We ran one-shot HSE06 on r2SCAN+rVV10 orbitals and geometries on a freestanding anatase-phase (I41/amd) TiO2 nanosheet with (100) faces and 3 cation layers (clean surface) (remark: not checked against measurements; it may have no barrier to the lower form; only metastable) and found that its surface energy γ (mean of both faces) is 0.8 J m-2.
When a single vacancy next to substitutional Al in diamond cubic Si (charge -2, spin 1/2, about C2h symmetry, nucleus: Si with 3 Si at 2.35 to 2.41 Å and 1 Al at 2.70 Å, 3.62 Å from the atom with the most spin, mean of 2 alike) is calculated with r2SCAN on HSE06 geometries (remark: rough, as it's sensitive to the k-mesh; the isotropic part lacks core polarization), the Si-29 contact hyperfine constant is 20.8 MHz and the axial spin-dipolar term b of the ²⁹Si A-tensor (A∥ = a_iso + 2b) is 0.58 MHz.